Simulation summary

rev-vdW-DF2 run on adsorbed SiHCH3 on Ru(0001) (remark: a bond is so stretched that an adsorbate may be little more than its pieces) finished: shortest Si-Ru distance (adsorbate Si, surface Ru) = 2.38 Å, shortest H-Ru distance (adsorbate H, surface Ru) = 1.67 Å, C–H bond length in the adsorbate = 1.10 Å, C–Si bond length in the adsorbate = 1.87 Å